Calculations on Cr₂VO₆ (001) [P4₂/mnm, tetragonal] (17.1 Å thick film) with SevenNet-l3i5 (machine-learned potential) yield a surface energy of 1.3 J/m2.
With PBEsol, we obtain for Ge substituting for As in CuAu-ordered Ga2AsSb [P-4m2] (1 in 8) a lattice parameter a of 4.168 Å, a unit-cell edge length c of 5.917 Å, a mean dopant–neighbour distance over the 4 closest atoms of 2.458 Å and a ΔV_atom/V_atom of -0.194 %.
With PBE, we obtain for PtPdGe [Pm, monoclinic] a theoretical band-gap energy of 0.0 eV.
With PBEsol, we obtain for alpha-sodium cobalt oxide a theoretical width of the largest electronic gap close to E_F of 0.856 eV and a theoretical highest occupied to lowest unoccupied eigenvalue gap of 0.856 eV.
With PBE, we obtain for a (010) slab of frohbergite (iron ditelluride) (15.4 Å thick film) an electron work function of 4.5 eV.
With PBE, we obtain for fcc nickel (001) (10.5 Å thick film) an average nearest-neighbor distance of 2.457 Å, a separation of the film's two opposite outermost atomic planes of 8.694 Å and a min. internuclear distance of 2.441 Å.
Calculations on Ru₂NbTi (110) [P4/mmm, tetragonal] (6.5 Å thick film) with PBE (remark: doubtful) yield an electronic density of states near the Fermi level (within about 0.2 eV) of 0.770 states/eV per atom.
Calculations on neutral interstitial H in diniobium carbide [P3̄m1, trigonal] (27-atom supercell at -1% (0001) epitaxial strain) with PBEsol yield a maximum host-atom displacement of 0.025 Å.